First-principles data

clean W(110) surface, MoO2Cl2 adsorbed, 1.13 nm² cell; r2SCAN+rVV10 (remark: the adsorbed molecule has a nearly broken bond); d_min(Mo_molecule–W_surface): 2.45 angstrom; d_min(O_molecule–W_surface): 1.96 angstrom; d_min(Cl_molecule–W_surface): 2.56 angstrom; max. Δd/d0 of the molecule's Mo-Cl bonds on adsorption: 20 %; net Bader charge on the adsorbed molecule: -2.01 e